DFT results

CrOF [Pmmn]
functional: r2SCAN+U+rVV10
antiferromagnetic-to-paramagnetic transition temperature: 105 K
T_ord (mean field): 158 K
Weiss temperature: 151 K
magnon band width: 44 meV
maximum magnon velocity: 1.7 km/s
lowest magnon propagation speed: 0.50 km/s

Mn1 S4 Zn3 [P3m1]
functional: DFT (r2SCAN)
Mn-site V_zz: -0.56 ×10²¹ V/m²
EFG asymmetry (Mn): 0.88
Mn quadrupolar coupling constant C_Q (absolute value): 4.49 MHz
highest nuclear quadrupole resonance frequency of manganese: 1.21 MHz